Computed values

According to LAK on r2SCAN geometries, an O atom (bonded to 1 In, 1 Ga and 1 Zn; 3.92 Å from the defect) at an O vacancy holding one H (charge -1; as H on metal; the missing O was bonded to 2 In and 1 Ga; nearest metals Zn at 1.7 Å, In at 2.0 Å, In at 2.5 Å, Zn at 3.0 Å and Ga at 3.5 Å) in a-InGaZnO4 cooled at a rate of 270 × 10¹² K/s (remark: such values missed their lab check; a learned potential made the glass; it may ionize in a larger cell; metals trap two of the electrons, and in HSE06 such forms are almost never as stable as charge +1) has a quadrupole coupling C_Q of ¹⁷O of 3.92 MHz.